According to PET-MAD-S 1.6 (machine-learned potential), LaKF4 (P4/mmm, tetragonal) has a Voigt–Reuss–Hill shear modulus of 31.62 GPa, a polycrystalline Young's modulus (Hill) of 80.36 GPa, a C11 of 127.4 GPa, a C12 of 39.59 GPa, a C13 of 30.39 GPa and a C33 of 83.44 GPa.

At the MACE-MPA-0 (machine-learned potential) level, BaCuSeO6 (P312) shows a Voigt–Reuss–Hill shear modulus of 26.06 GPa, a polycrystalline Young's modulus (Hill) of 70.26 GPa, a C11 of 139.0 GPa, a C12 of 64.20 GPa, a C13 of 49.08 GPa and a C33 of 103.6 GPa.

At the PET-OMat-S (machine-learned potential) level, NaCrS2 (P-3m1, trigonal) shows a Voigt–Reuss–Hill shear modulus of 34.85 GPa, a polycrystalline Young's modulus (Hill) of 87.19 GPa, a C11 of 119.8 GPa, a C12 of 35.12 GPa, a C13 of 28.24 GPa and a C33 of 104.3 GPa.

According to MACE-MPA-0 (machine-learned potential), Ru2NiSi2 (I4mm, tetragonal) has a Voigt–Reuss–Hill shear modulus of 97.50 GPa, a polycrystalline Young's modulus (Hill) of 258.9 GPa, a C11 of 387.5 GPa, a C12 of 183.6 GPa, a C13 of 185.3 GPa and a C33 of 371.5 GPa.

At the r²SCAN level, Al3NbO7 (Pnma, orthorhombic) (remark: doubtful: the cell is unstable against strain in DFT) shows a Voigt–Reuss–Hill shear modulus of 22.74 GPa, a polycrystalline Young's modulus (Hill) of 60.39 GPa, a polycrystalline Poisson's ratio ν (Hill average) of 0.328, a polycrystalline longitudinal sound velocity of 5.115 km s⁻¹, a polycrystalline transverse sound velocity of 2.587 km s⁻¹ and a Θ_D (elastic) of 370.1 K.

At the PET-OMat-S (machine-learned potential) level, Co3Ni2Cu2 (R3m, rhombohedral) shows a Voigt–Reuss–Hill shear modulus of 78.99 GPa, a polycrystalline Young's modulus (Hill) of 206.2 GPa, a C11 of 316.5 GPa, a C12 of 124.5 GPa, a C13 of 95.28 GPa and a C33 of 327.1 GPa.

At the MACE-MPA-0 (machine-learned potential) level, Ni2AgIn4 (R-3m, rhombohedral) shows a Voigt–Reuss–Hill shear modulus of 23.99 GPa, a polycrystalline Young's modulus (Hill) of 63.79 GPa, a C11 of 89.19 GPa, a C12 of 47.41 GPa, a C13 of 46.97 GPa and a C33 of 102.2 GPa.

At the DFT-LDA level, Cs3Ag2I (P4/mmm, tetragonal) (remark: doubtful: it relaxed to a cell whose proportions differ from the given one's by over 8%) shows a Voigt–Reuss–Hill shear modulus of 8.74 GPa, a polycrystalline Young's modulus (Hill) of 22.15 GPa, a C11 of 23.14 GPa, a C12 of 13.27 GPa, a C13 of 10.49 GPa and a C33 of 28.07 GPa.